Calculated properties

[r2SCAN molecular dynamics] Si(100)-(2×1):Br with one Br per dimer Si atom, one impact of a neutral 25 eV Kr atom, impinging normally, impact parameters 0.93 Å (Br, 2.1 Å above the top) and 0.70 Å (Si, at the top), slab 0 K (remark: one trajectory, not a mean): largest depth attained by Kr along the inward normal from the uppermost host atom (negative above it) = -1.54 Å, minimum over time of the distance from the projectile to the nearest Br atom = 1.87 Å, minimum over time of the distance from the projectile to the nearest Si atom = 2.57 Å, largest kinetic energy acquired by a recoiling Si atom of the target = 1.72 eV, largest kinetic energy acquired by a recoiling Br atom of the target = 13.57 eV